According to Boltzmann transport with scattering in proportion to the density of states (r²SCAN's bands fitted to HSE06's, with spin-orbit coupling), CaO2Sr (No. 166) (temperature: 600, bands: hse06, doping: 21) has a Seebeck coefficient with 10²¹ electrons per cm³ at 600 K, with scattering in proportion to the density of states of -47 μV/K and a Seebeck coefficient with 10²¹ holes per cm³ at 600 K, with scattering in proportion to the density of states of 117 μV/K.
At the Boltzmann transport with scattering in proportion to the density of states (r²SCAN's bands fitted to HSE06's, with spin-orbit coupling) level, PRhTe (No. 198) (temperature: 600, bands: hse06, doping: 21) shows a Seebeck coefficient with 10²¹ electrons per cm³ at 600 K, with scattering in proportion to the density of states of -129 μV/K and a Seebeck coefficient with 10²¹ holes per cm³ at 600 K, with scattering in proportion to the density of states of 23 μV/K.
According to Boltzmann transport with scattering in proportion to the density of states (r²SCAN's bands fitted to HSE06's, with spin-orbit coupling), Co2Ge5Li3Ni3ScTi4 (No. 1) has a Seebeck coefficient with 10²¹ electrons per cm³ at 600 K, with scattering in proportion to the density of states of -71 μV/K and a Seebeck coefficient with 10²¹ holes per cm³ at 600 K, with scattering in proportion to the density of states of 105 μV/K.
At the Boltzmann transport with scattering in proportion to the density of states (r²SCAN's bands fitted to HSE06's, with spin-orbit coupling) level, K3S3Sb (No. 198) (temperature: 600, bands: hse06, doping: 21) shows a Seebeck coefficient with 10²¹ electrons per cm³ at 600 K, with scattering in proportion to the density of states of -144 μV/K and a Seebeck coefficient with 10²¹ holes per cm³ at 600 K, with scattering in proportion to the density of states of 281 μV/K.
According to Boltzmann transport with scattering in proportion to the density of states (r²SCAN's bands fitted to HSE06's, with spin-orbit coupling), Cu2O (Fd-3m) (temperature: 600, bands: hse06, doping: 21) has a Seebeck coefficient with 10²¹ electrons per cm³ at 600 K, with scattering in proportion to the density of states of -35 μV/K and a Seebeck coefficient with 10²¹ holes per cm³ at 600 K, with scattering in proportion to the density of states of 54 μV/K.
At the Boltzmann transport with scattering in proportion to the density of states (r²SCAN's bands fitted to HSE06's, with spin-orbit coupling) level, CuLiTe (No. 120) (temperature: 600, bands: hse06, doping: 21) shows a Seebeck coefficient with 10²¹ electrons per cm³ at 600 K, with scattering in proportion to the density of states of -12 μV/K and a Seebeck coefficient with 10²¹ holes per cm³ at 600 K, with scattering in proportion to the density of states of 34 μV/K.
At the Boltzmann transport with scattering in proportion to the density of states (r²SCAN's bands fitted to HSE06's, with spin-orbit coupling) level, Cs2PtTe2 (No. 71) (temperature: 600, bands: hse06, doping: 21) shows a Seebeck coefficient with 10²¹ electrons per cm³ at 600 K, with scattering in proportion to the density of states of -80 μV/K and a Seebeck coefficient with 10²¹ holes per cm³ at 600 K, with scattering in proportion to the density of states of 79 μV/K.